Calculated properties

[r2SCAN+rVV10] clean NiSi(010) (Pnma setting, b the shortest axis), reaction Hf(NMe2)4 → C8H23HfN4* + H* (by C-H scission; Hf(NMe2)4 = tetrakis(dimethylamido)hafnium) at a full inhibitor layer of butanethiol (bound by BuSH → C4H9S* + H*; 4.4 per nm²), 1.13 nm² supercell (remark: the slab has a lower form): Bader charge of the reacting Si atom at the transition state = 1.09 e, Bader charge of the reacting C atom at the transition state = 0.49 e, Bader charge of the reacting H atom at the transition state = -0.16 e
[r2SCAN+rVV10] β-Si₃N₄(0001) (surface groups per nm²: 6.0 Si-H, 6.0 NH), reaction Si-H* + MoF6 → Si-F* + MoHF5, 1.50 nm² supercell: Bader charge of the reacting Si atom at the transition state = 3.16 e, Bader charge of the reacting H atom at the transition state = -0.42 e, Bader charge of the reacting Mo atom at the transition state = 3.02 e, Bader charge of the reacting F atom at the transition state = -0.75 e
[r2SCAN+rVV10] methylated amorphous SiO₂ as a model for SiOCH, with 2.8 Si–CH₃ nm⁻² and 1.4 OH nm⁻², reaction O-[C3H9Si]* + Cu(hfac)2 → O-Cu(hfac)* + [C3H9Si]hfac (Cu(hfac)2 = bis(hexafluoroacetylacetonato)copper) at a full inhibitor layer of (dimethylamino)trimethylsilane (bound by SiMe3(NMe2) + H* → SiC3H9* + C2H7N; 0.7 per nm²), 1.45 nm² supercell (remark: an unconfirmed saddle; one patch of a glass that a learned potential made; the slab may have a lower form): Bader charge of the reacting Si atom at the transition state = 3.00 e, Bader charge of the reacting Cu atom at the transition state = 1.28 e
[r2SCAN+rVV10] clean W(110), reaction Si(OH)(OtBu)3 → Si(OH)(OtBu)2* + OtBu* (Si(OH)(OtBu)3 = tris(tert-butoxy)(hydroxy)silane) at a full inhibitor layer of (dimethylamino)trimethylsilane (bound by SiMe3(NMe2) → SiC5H14N* + ½ H2; 2.0 per nm²), less one molecule per cell,, 1.48 nm² supercell (remark: an unconfirmed saddle): Bader charge of the reacting Si atom at the transition state = 2.07 e, Bader charge of the reacting O atom at the transition state = -1.20 e